With HSE, we obtain for the C_O-La_Zr associate in monoclinic zirconia in P2_1/c (charge 0, spin 1/2, on the O site with 4 Zr at a mean 2.21 Å, about C1 symmetry, nucleus: Zr with 6 O at 2.03 to 2.22 Å and 1 C at 2.54 Å, 2.54 Å from the atom with the most spin) (remark: the isotropic part is numerically unsure by about 3 MHz; the isotropic part lacks core polarization) a ⁹¹Zr isotropic hyperfine coupling constant of -49.6 MHz.